DFT results

bare Ru(0001), C atom (bonded to H, 2 C and Co; one of 5 alike) of intact adsorbed CoCp(CO)2, coverage 0.99 per nm² by RPBE ΔSCF on r2SCAN+rVV10 geometries (remark: its lab check passed, but had no case like this; at best metastable, as a reacted form is lower) -> C 1s XPS peak position on a Fermi-referenced binding-energy scale calibrated with one measured line 284.43 eV
pristine Ir(111), C atom (bonded to 3 H and Ga; C-Ga 2.00 Å) of intact adsorbed GaMe3, adsorbed at an areal density of 0.98/nm² by PBEsol ΔSCF on r2SCAN+rVV10 geometries (remark: its lab check passed, but had no case like this; at best metastable, as a reacted form is lower) -> C 1s XPS peak position on a Fermi-referenced binding-energy scale calibrated with one measured line 283.21 eV
TiN(111), with a full layer of O in the places of the next N, and H on one O in three, C atom (in C2H7N, which has no bond to the surface; bonded to 3 H and N; one of 2 alike) of reacted Sn(NMe2)4 (split into C6H20N3Sn (with H2 from the slab, with no bond to the surface) and C2H7N (with H from the slab, with no bond to the surface)), coverage 1.08 per nm² by RPBE ΔSCF on r2SCAN+rVV10 geometries (remark: its lab check passed, but had no case like this; an idealized termination; other products may be lower; the hole is probably overscreened in this small cell) -> C 1s XPS peak position on a Fermi-referenced binding-energy scale calibrated with one measured line 286.21 eV
gaseous 2,2,2-trifluoroethanol (CF3CH2OH), C atom (bonded to 3 F and C), free gas-phase molecule by PBEsol ΔSCF on r2SCAN+rVV10 geometries -> binding energy Eb of the carbon 1s level with respect to the vacuum level on a scale anchored to one measured peak 298.32 eV, carbon 1s core-electron binding energy shift (ΔCEBE) from C bonded to 4 H in gaseous CH4 7.48 eV
bare CoSi2(111), ending in a Si-Co-Si trilayer, C atom (bonded to H, 2 C and Pt; one of 3 alike) of intact adsorbed Pt(MeCp)Me3, coverage 0.91 per nm² by PBEsol ΔSCF on r2SCAN+rVV10 geometries (remark: its lab check passed, but had no case like this) -> C 1s XPS peak position on a Fermi-referenced binding-energy scale calibrated with one measured line 284.69 eV
β-Si3N4(0001) with 6.0 NH2 and 6.0 NH per nm², C atom (in CH5GaN; bonded to 3 H and Ga) of the adsorbed product of the step N-GaMe2* + NH3 → N-GaMe(NH2)* + CH4 (earlier: GaMe3 binds at N-H and loses Me as CH4), coverage 0.67 per nm² by r2SCAN ΔSCF on r2SCAN+rVV10 geometries (remark: its lab check passed, but had no case like this; the product may have lower forms) -> C 1s XPS peak position on a binding-energy scale zeroed at the adsorbate-free surface's vacuum level and calibrated with one measured line 287.88 eV
α-cristobalite SiO2(101) with 4.9 single silanols per nm², C atom (in C8H26N4Zr; bonded to 3 H and N; one of 8 alike) of reacted Zr(NMe2)4 (turned into C8H26N4Zr (with H2 from the slab, on O)), coverage 0.61 per nm² by PBEsol ΔSCF on r2SCAN+rVV10 geometries (remark: its lab check passed, but had no case like this; other products may be lower) -> C 1s XPS peak position on a binding-energy scale zeroed at the adsorbate-free surface's vacuum level and calibrated with one measured line 291.31 eV
pristine Co(0001), C atom (in C8H10O2Ru; bonded to 3 C and Ru; one of 2 alike) of the adsorbed product of the step Ru(dmbd)(CO)3 → Ru(dmbd)(CO)2* + CO* (dmbd = 2,3-dimethylbutadiene), adsorbed at an areal density of 1.19/nm² by r2SCAN ΔSCF on r2SCAN+rVV10 geometries (remark: its lab check passed, but had no case like this; the product may have lower forms; a charge-transfer final state, so the main line may lie higher) -> C 1s XPS peak position on a Fermi-referenced binding-energy scale calibrated with one measured line 284.59 eV
bare RuAl(110), C atom (in C2H5S; bonded to 2 H, C and S) of reacted EtSH (split into C2H5S (on Ru) and H (on Ru)), coverage 1.00 per nm² by r2SCAN ΔSCF on r2SCAN+rVV10 geometries (remark: its lab check passed, but had no case like this; other products may be lower) -> C 1s XPS peak position on a Fermi-referenced binding-energy scale calibrated with one measured line 284.50 eV
gaseous 1,3-dimethylimidazol-2-ylidene (IMe), C atom (bonded to H, C and N; one of 2 alike), free gas-phase molecule by RPBE ΔSCF on r2SCAN+rVV10 geometries -> binding energy Eb of the carbon 1s level with respect to the vacuum level on a scale anchored to one measured peak 290.78 eV, carbon 1s core-electron binding energy shift (ΔCEBE) from C bonded to 4 H in gaseous CH4 -0.06 eV
clean Ge(100)-p(2×2) surface with asymmetric dimers, C atom (bonded to 3 H and C; one of 2 alike) of intact adsorbed acetylacetone (enol), adsorbed at an areal density of 0.78/nm² by PBEsol ΔSCF on r2SCAN+rVV10 geometries -> C 1s XPS peak position on a binding-energy scale zeroed at the adsorbate-free surface's vacuum level and calibrated with one measured line 289.48 eV
Si0.5Ge0.5(100) with every Si–Ge dimer saturated by OH (on Si) and H (on Ge), adjacent dimers in a row oppositely oriented, C atom (in CH3; bonded to 3 H, and to Si of the surface) of reacted InMe3 (split into C2H6In (on Ge and O) and CH3 (on Si)), adsorbed at an areal density of 0.82/nm² by HSE06 ΔSCF on r2SCAN+rVV10 geometries (remark: its lab check passed, but had no case like this; one random arrangement of the alloy; other products may be lower) -> C 1s XPS peak position on a binding-energy scale zeroed at the adsorbate-free surface's vacuum level and calibrated with one measured line 288.38 eV
gaseous bis(acetylacetonato)tin (Sn(acac)2), C atom (bonded to O and 2 C; one of 4 alike), isolated molecule by r2SCAN ΔSCF on r2SCAN+rVV10 geometries -> binding energy Eb of the carbon 1s level with respect to the vacuum level on a scale anchored to one measured peak 292.30 eV, carbon 1s core-electron binding energy shift (ΔCEBE) from C bonded to 4 H in gaseous CH4 1.46 eV, initial-state contribution to the carbon 1s chemical shift from carbon with 4 bonded hydrogen neighbours in CH4 vapour 2.92 eV, C 1s final-state shift (screening part only) vs. C bonded to 4 H in CH4(g) -1.46 eV
hydroxyl-covered monoclinic HfO2(-111) with OH densities of 2.3 nm⁻² (terminal) and 2.3 nm⁻² (bridging), C atom (in C3H9Si; bonded to 3 H and Si; one of 3 alike) of the adsorbed product of the step O-H* + SiMe3Cl → O-SiMe3* + HCl, adsorbed at an areal density of 0.76/nm² by HSE06 ΔSCF on r2SCAN+rVV10 geometries (remark: its lab check passed, but had no case like this; the product may have lower forms) -> C 1s XPS peak position on a binding-energy scale zeroed at the adsorbate-free surface's vacuum level and calibrated with one measured line 289.12 eV
bare W(110), C atom (in C8H10O2Ru; bonded to O and Ru, and to 3 W of the surface) of the adsorbed product of the step Ru(dmbd)(CO)3 → Ru(dmbd)(CO)2* + CO* (dmbd = 2,3-dimethylbutadiene), coverage 0.88 per nm² by RPBE ΔSCF on r2SCAN+rVV10 geometries (remark: its lab check passed, but had no case like this; the product may have lower forms) -> C 1s XPS peak position on a Fermi-referenced binding-energy scale calibrated with one measured line 284.59 eV
hydroxylated α-Al2O3(0001) (15.3 bridging OH/nm²), C atom (in C2H6AlO3; bonded to 3 H and Al) of the adsorbed product of the step O-AlMe2* + O3 → O-AlMe(CH2-OOOH)* (earlier: AlMe3 monomer binds at O-H and loses Me as CH4), adsorbed at an areal density of 0.73/nm² by HSE06 ΔSCF on r2SCAN+rVV10 geometries (remark: its lab check passed, but had no case like this; the product may have lower forms) -> C 1s XPS peak position on a binding-energy scale zeroed at the adsorbate-free surface's vacuum level and calibrated with one measured line 287.45 eV
pristine monoclinic ZrO2(-111), C atom (in C6H18N3Zr; bonded to 3 H and N; C-N 1.46 Å) of reacted Zr(NMe2)4 (split into C6H18N3Zr (on O and Zr) and C2H6N (on Zr)), adsorbed at an areal density of 0.75/nm² by HSE06 ΔSCF on r2SCAN+rVV10 geometries (remark: its lab check passed, but had no case like this; other products may be lower) -> C 1s XPS peak position on a binding-energy scale zeroed at the adsorbate-free surface's vacuum level and calibrated with one measured line 289.99 eV
pristine Cu(111), C atom (bonded to 2 H, O and C) of intact adsorbed BuOH, adsorbed at an areal density of 1.14/nm² by RPBE ΔSCF on r2SCAN+rVV10 geometries (remark: its lab check passed, but had no case like this) -> C 1s XPS peak position on a Fermi-referenced binding-energy scale calibrated with one measured line 286.46 eV
Si(100)-(2×1), with one OH and one H on each dimer, and every OH on the same side of the row, C atom (in C6H16HfN2; bonded to 3 H and C; one of 2 alike) of the adsorbed product of the step O-H* + O-Hf(NEtMe)3* → (O)2Hf(NEtMe)2* + HNEtMe (earlier: Hf(NEtMe)4 binds at O-H and loses NEtMe as HNEtMe), coverage 0.85 per nm² by PBEsol ΔSCF on r2SCAN+rVV10 geometries (remark: its lab check passed, but had no case like this; the product may have lower forms) -> C 1s XPS peak position on a binding-energy scale zeroed at the adsorbate-free surface's vacuum level and calibrated with one measured line 289.39 eV
bare a-InGaZnO4, C atom (in C10H30N5Ta; bonded to 3 H and N; one of 10 alike) of reacted Ta(NMe2)5 (split into C8H24N4Ta (on Ga and O) and C2H6N (on Ga)), adsorbed at an areal density of 0.86/nm² by PBEsol ΔSCF on r2SCAN+rVV10 geometries (remark: its lab check passed, but had no case like this; one small patch, and a learned potential made the glass; other products may be lower) -> C 1s XPS peak position on a binding-energy scale zeroed at the adsorbate-free surface's vacuum level and calibrated with one measured line 291.10 eV
gaseous tricarbonyl(methylcyclopentadienyl)manganese (Mn(MeCp)(CO)3), C atom (bonded to O and Mn; one of 3 alike), free gas-phase molecule by RPBE ΔSCF on r2SCAN+rVV10 geometries (remark: its lab check passed, but lacked some of these elements) -> binding energy Eb of the carbon 1s level with respect to the vacuum level on a scale anchored to one measured peak 292.24 eV, carbon 1s core-electron binding energy shift (ΔCEBE) from C bonded to 4 H in gaseous CH4 1.40 eV
O-covered Mo(110) (0.50 ML, threefold sites, 2×1), C atom (in C3H3N2; bonded to H, C and N; one of 2 alike) of reacted imidazole (split into C3H3N2 (on Mo) and H (on Mo)), adsorbed at an areal density of 0.89/nm² by r2SCAN ΔSCF on r2SCAN+rVV10 geometries (remark: its lab check passed, but had no case like this; other products may be lower) -> C 1s XPS peak position on a Fermi-referenced binding-energy scale calibrated with one measured line 285.15 eV
clean anatase TiO2(101), C atom (in C6H18HfN3; bonded to 3 H and N; one of 6 alike) of the adsorbed product of the step Hf(NMe2)4 → Hf(NMe2)3* + NMe2*, adsorbed at an areal density of 0.86/nm² by r2SCAN ΔSCF on r2SCAN+rVV10 geometries (remark: its lab check passed, but had no case like this; the product may have lower forms) -> C 1s XPS peak position on a binding-energy scale zeroed at the adsorbate-free surface's vacuum level and calibrated with one measured line 290.72 eV
gaseous isopropylamine (iPrNH2), C atom (bonded to H, N and 2 C), free gas-phase molecule by PBEsol ΔSCF on r2SCAN+rVV10 geometries -> binding energy Eb of the carbon 1s level with respect to the vacuum level on a scale anchored to one measured peak 291.56 eV, carbon 1s core-electron binding energy shift (ΔCEBE) from C bonded to 4 H in gaseous CH4 0.72 eV